Simulation summary

The reaction Ru(EtCp)2 → C14H17Ru* + H* (by C-H scission; Ru(EtCp)2 = bis(ethylcyclopentadienyl)ruthenium) at a full inhibitor layer of bis(dimethylamino)dimethylsilane (bound by SiMe2(NMe2)2 → SiC6H17N2* + ½ H2; 2.0 per nm²) on bare Mo(110) (1.54 nm² cell) was studied in optB88-vdW//r2SCAN+rVV10 (remark: not checked against measurements; the inhibitors move aside, over an unknown barrier), where its reaction energy to the adsorbed products, relative to the separated reactants equals -0.89 eV.
the reaction CH3C* → CH2C* + H* on Pt(111) was studied in r2SCAN+rVV10//rev-vdW-DF2 (remark: not checked against measurements), where its ΔE_rxn (species adsorbed separately) equals 0.18 eV.
the reaction Al(N(CH3)2)(C2H5)2* → Al(N(CH3)2)(C2H5)* + C2H5* on Al-terminated Al3Ta(110) was studied in RPBE//rev-vdW-DF2 (remark: this method puts whole depositions too far uphill), where its ΔE_rxn (species adsorbed separately) equals -0.21 eV.
the elementary step BHCl₂* + * → BCl₂* + H* on Ni(111) was studied in rev-vdW-DF2 (remark: not checked against measurements), where its ΔE_rxn (species adsorbed separately) equals -0.12 eV.
Within ωB97M-V//r2SCAN+rVV10, the reaction SnH3* → SnH* + H2(g) (elimination from an adsorbed fragment; the group's H leaves with one of its own H atoms) at the two atoms of one dimer (Ge-SnH3 and Ge-H) on Ge(001)-(2×1) with all other surface sites capped by H (2.56 nm² supercell) (remark: not checked against measurements; the surface rearranged as it relaxed) is found to have a reaction energy to the separated products of 0.68 eV, a reaction energy ΔE before by-product desorption, products adsorbed of 0.59 eV and a desorption energy of the gaseous product of 0.09 eV.
the reaction SiN(C(CH3)(NCH3))(CH3)* → Me-amd* + Si* on Si-terminated CoSi2(111) (Me-amd: N,N'-dimethylacetamidinate) was studied in optB88-vdW//rev-vdW-DF2 (remark: not checked against measurements), where its ΔE_rxn (species adsorbed separately) equals 0.47 eV.
the reaction Rh(EtCp)* → Rh(cyclo[C(CHCH3)CHCHCHCH])* + H* on Rh(111) was studied in r2SCAN+rVV10//rev-vdW-DF2 (remark: this method puts whole depositions too far uphill; the slab's lower magnetic state isn't used), where its ΔE_rxn (species adsorbed separately) equals -0.47 eV.
the reaction HCHO* → CH2* + O* on Si-terminated TaSi2(10-12) was studied in r2SCAN+rVV10//rev-vdW-DF2 (remark: not checked against measurements; the surface itself rearranges), where its ΔE_rxn (species adsorbed separately) equals -1.36 eV.
the bond-breaking step that turns adsorbed CHNH₂ into adsorbed CNH₂ plus hydrogen adatom on Al/Ni-terminated NiAl(110) was studied in rev-vdW-DF2 (remark: not checked against measurements), where its ΔE_rxn (species adsorbed separately) equals 0.14 eV.
Within rev-vdW-DF2, the elementary step CHCC* + * → CHC* + C* on Ir(211) (remark: not checked against measurements) is found to have a ΔE_rxn (species adsorbed separately) of -0.69 eV.
The etch step (*N)2SiF2 + HF(g) + NH3(g) → (*N)SiF3 + *NH + NH3(g) (HF breaking the Si-N back bond, with NH3 as the proton's relay; once the site has reacted with 1 HF) on β-Si₃N₄(101̄0) terminated with 4.5 NH₂/nm² and 4.5 NH/nm² (1.32 nm² supercell) was studied in HSE06-D3(BJ)//r2SCAN+rVV10 (remark: not checked against measurements; other bonds change too), where its E_rxn at the best site found, isolated reactants to isolated products equals -1.18 eV.
Within HSE06-D3(BJ)//r2SCAN+rVV10, the reaction Ge-H* + SiMe3(NMe2) → Ge-SiMe3* + HNMe2 (SiMe3(NMe2) = (dimethylamino)trimethylsilane) on Si0.5Ge0.5(100), with OH on each dimer's Si and H on its Ge, on alternate sides of the row (surface cell area 1.22 nm²) (remark: not checked against measurements; one random arrangement of the alloy) is found to have a reaction energy to the adsorbed products, relative to the separated reactants of -1.01 eV, an E(separated products) − E(separated reactants) of -0.24 eV and a desorption energy of the gaseous by-product of 0.77 eV.
Within r2SCAN+rVV10//rev-vdW-DF2, the surface step Al(Me-amd)(C₂H₅)₂* → Al(C₂H₅)₂* + Me-amd* on the Al/Rh-terminated RhAl(110) surface (Me-amd: N,N'-dimethylacetamidinate) (remark: this method puts whole depositions too far uphill) is found to have a ΔE_rxn (species adsorbed separately) of 0.00 eV.
Within r2SCAN+rVV10, the reaction MoF6 → MoF5* + F* at a full inhibitor layer of bis(dimethylamino)dimethylsilane (bound by SiMe2(NMe2)2 + H* → SiC4H12N* + C2H7N; 2.1 per nm²) on amorphous SiO2 with 4.1 OH per nm² (1.45 nm² cell) (remark: not checked against measurements; a product has no bond to the surface, and might desorb; one patch of a glass that a learned potential made; the slab has a lower form) is found to have a reaction energy to the adsorbed products, relative to the separated reactants of -0.81 eV.
the reaction cyclo[CH2CHCHCHCHCH]* → C6H6* + H* on Si-terminated C49-TiSi2(021) (axes a < c < b) was studied in rev-vdW-DF2 (remark: not checked against measurements; the surface itself rearranges), where its ΔE_rxn (species adsorbed separately) equals -0.10 eV.
Within optB88-vdW//rev-vdW-DF2, cleavage of hydrogen from surface-bound CH₃CCH₃, with CH₃CCH₂ and H both staying adsorbed, on tetragonal WSi₂(112) terminated by silicon (remark: not checked against measurements) is found to have a ΔE_rxn (species adsorbed separately) of -0.36 eV.
Within ωB97M-V//r2SCAN+rVV10, the reaction O-H* + MoCl5 → O-MoCl4* + HCl on amorphous HfO2 with 6.7 OH per nm² (1.19 nm² cell) (remark: not checked against measurements; one patch of a glass that a learned potential made; other bonds change too) is found to have a reaction energy to the adsorbed products, relative to the separated reactants of -2.41 eV, an E(separated products) − E(separated reactants) of -1.87 eV and a desorption energy of the gaseous by-product of 0.54 eV.
Within rev-vdW-DF2//r2SCAN+rVV10, the etch step HBr(g) → Br (on 1 Ir) + H (on 1 O) (HBr splitting its H-Br bond, starting over Ir and O) on clean (110) surface of IrO₂ (1.20 nm² supercell) (remark: not checked against measurements) is found to have a ΔE from the separated reactants to the product of -2.83 eV.
Within RPBE//rev-vdW-DF2, the dissociation of adsorbed CH₃CH into adsorbed CH₂CH and H on Mo/Si-terminated tetragonal MoSi₂(110) (remark: not checked against measurements) is found to have a ΔE_rxn (species adsorbed separately) of 0.28 eV.
the decomposition SiClI₂* → SiI₂* + Cl* over Ni-terminated δ-Ni₂Si(100), indexed with b < a < c was studied in r2SCAN+rVV10//rev-vdW-DF2 (remark: not checked against measurements; a bond is so stretched that an adsorbate may be little more than its pieces), where its ΔE_rxn (species adsorbed separately) equals -0.14 eV.
Within rev-vdW-DF2//r2SCAN+rVV10, the ligand transfer Cl* + H(Me2amd) → Me2amd* + HCl (Me2amd = N,N'-dimethylacetamidinate), which hands Me2amd to a top Cu atom (originally bonded to 4 Cl) on (001)-oriented CuCl₂ surface (1.67 nm² supercell) (remark: not checked against measurements; a lower magnetic state may exist; a surface atom is also pulled from its site; its electronic state is in doubt) is found to have a reaction energy before product desorption, relative to the separated reactants of 0.84 eV.
the reaction Ti(N(CH3)2)3(Cp)* → Ti(cyclo[CCHCHCHCH])(N(CH3)2)3* + H* on Al-terminated γ-TiAl(110) was studied in RPBE//rev-vdW-DF2 (remark: this method puts whole depositions too far uphill), where its ΔE_rxn (species adsorbed separately) equals 0.02 eV.
Within r2SCAN+rVV10//rev-vdW-DF2, the reaction AlH3Cl* → AlH3* + Cl* on Al/Sc-terminated Al3Sc(111) (remark: this method puts whole depositions too far uphill) is found to have a ΔE_rxn (species adsorbed separately) of -0.45 eV.
Within r2SCAN+rVV10, the reaction Si-CH3 + HCl → Si-Cl + CH4 of one molecule with one Si-CH3 bond in carbon-doped oxide (SiCOH) with one CH3 for every three Si (amorphous Si₃₀C₁₀O₅₅H₃₀ model) (one representative site, d(Si–C) = 1.84 Å, attacked Si bound to 3 O + 1 C, leaving C to 3 H + 1 Si, ∠Si–C–X = 107°, 113°, 114°) (remark: this method missed its lab check on reaction energies; the glass is a bond-switching model) is found to have a reaction energy (relative to the gas-phase molecule and pristine glass, by-product in the gas phase, negative if exothermic) of -1.01 eV.
Within optB88-vdW//rev-vdW-DF2, the dissociation of cyclo[C(CH₃)(SiI₂)CHCHCHCH]* into cyclo[C(CH₃)(SiI)CHCHCHCH]* and I* on the Si-terminated PtSi(011) surface (axes b < a < c) (remark: not checked against measurements) is found to have a ΔE_rxn (species adsorbed separately) of -0.08 eV.
Within r2SCAN+rVV10//rev-vdW-DF2, detachment of CH₃NC(CH₃)NCH₂ from the Ru adatom of Ru(CH₃NC(CH₃)NCH₂)* on Ru(101̄5), with CH₃NC(CH₃)NCH₂ remaining on the surface (remark: this method puts whole depositions too far uphill) is found to have a ΔE_rxn (species adsorbed separately) of -0.05 eV.
Within rev-vdW-DF2, dissociation of adsorbed SiCl₂F₂ into SiCl₂F* and F* on Si-terminated NiSi₂(111) (remark: not checked against measurements) is found to have a ΔE_rxn (species adsorbed separately) of -0.72 eV.
The etch step (*Si)CF3 → *SiF + CF2(g) (CF2 leaving; once the site has reacted with 2 F2; C in place of the reacting Si atom) on Si(100)-2×1 with the dangling bond of every dimer atom saturated by one F (cell area 1.18 nm²) was studied in HSE06-D3(BJ)//r2SCAN+rVV10 (remark: not checked against measurements; may include the relief of strain in an etched pit; other bonds change too), where its reaction energy (to the adsorbed products, before desorption) equals 0.99 eV.
Within optB88-vdW//rev-vdW-DF2, the reaction Ta(NH3)F5* → Ta(NH3)F4* + F* on N-terminated ε-TaN(10-11) (remark: this method puts whole depositions too far uphill) is found to have a ΔE_rxn (species adsorbed separately) of -0.98 eV.
Within r2SCAN+rVV10, the reaction Ta-O + H2O → Ta-OH + H-O of one molecule with one Ta-O bond in amorphous Ta2O5 (at one 2.07 Å bond picked as typical, with the attacked Ta bonded to 6 O, and the leaving O to 3 Ta at angles of 106° and 106° to the bond) (remark: this method missed its lab check on reaction energies; a learned potential made the glass; other bonds change too; the search is unsure in glasses with a metal; the attacked bond doesn't fully break) is found to have a reaction energy ΔE referenced to the isolated molecule and the bare glass, negative if favorable of 0.42 eV.
Within r2SCAN+rVV10//rev-vdW-DF2, CNH₂* → NH₂* + C* on Al/Co-terminated CoAl(110) (remark: not checked against measurements; the slab's lower magnetic state isn't used) is found to have a ΔE_rxn (species adsorbed separately) of 0.31 eV.
Within RPBE//rev-vdW-DF2, the elementary step CNH* → CN* + H* on the Si-terminated (210) surface of TiSi (cell with b < c < a) (remark: not checked against measurements) is found to have a ΔE_rxn (species adsorbed separately) of 0.04 eV.